DFT results

formula	space group	theory	result	measured
C10H14O3	P21	r2SCAN+rVV10 shifted to the HSE06 gap	refractive index n (λ → ∞) 1.66; high-frequency dielectric constant 2.77; n(589 nm) 1.69; Δn(λ → ∞) 0.210; birefringence Δn at 589 nm 0.244; V-number 34	-
Ni3P2Se8	P-3m1	r2SCAN+rVV10 shifted to the HSE06 gap	refractive index n (λ → ∞) 3.10; high-frequency dielectric constant 9.63; n(589 nm) 3.87; Δn(λ → ∞) 0.408; birefringence Δn at 589 nm 0.176; lowest photon energy with direct absorption coefficient α_dir ≥ 1 μm⁻¹ 1.44 eV	-
CsAgMnBr4 (cesium silver manganese bromide)	P21/m	r2SCAN+U+rVV10 shifted to the HSE06 gap	refractive index n (λ → ∞) 1.85; high-frequency dielectric constant 3.42; n(589 nm) 1.89; Δn(λ → ∞) 0.036; birefringence Δn at 589 nm 0.037; V-number 28	-
C15H13FN2O	C2	r2SCAN+rVV10 shifted to the HSE06 gap	refractive index n (λ → ∞) 1.77; high-frequency dielectric constant 3.15; n(589 nm) 1.83; Δn(λ → ∞) 0.121; birefringence Δn at 589 nm 0.154; V-number 20	-
monoclinic WO3	P21/c	r2SCAN shifted to the HSE06 gap	refractive index n (λ → ∞) 2.28; high-frequency dielectric constant 5.19; n(589 nm) 2.39; Δn(λ → ∞) 0.117; birefringence Δn at 589 nm 0.165; V-number 15	refractive index 2.3, electronic permittivity 5 (300 K), size of the birefringence 0.42 (single crystal, 298 K, maximum birefringence, modified Chaulnes method)
Rb2TaSCl5	I4mm	r2SCAN+rVV10 shifted to the HSE06 gap	refractive index n (λ → ∞) 1.92; high-frequency dielectric constant 3.70; n(589 nm) 1.99; Δn(λ → ∞) 0.162; birefringence Δn at 589 nm 0.209; V-number 17	-
Sr3La4O9	Cc	r2SCAN shifted to the HSE06 gap	refractive index n (λ → ∞) 1.99; high-frequency dielectric constant 3.95; n(589 nm) 2.02; Δn(λ → ∞) 0.018; birefringence Δn at 589 nm 0.020; V-number 38	-
Li3RhO4 (lithium rhodium oxide)	C2/m	r2SCAN shifted to the HSE06 gap	refractive index n (λ → ∞) 2.58; high-frequency dielectric constant 6.66; n(589 nm) 3.23; Δn(λ → ∞) 0.720; birefringence Δn at 589 nm 1.322; lowest photon energy with direct absorption coefficient α_dir ≥ 1 μm⁻¹ 2.13 eV	-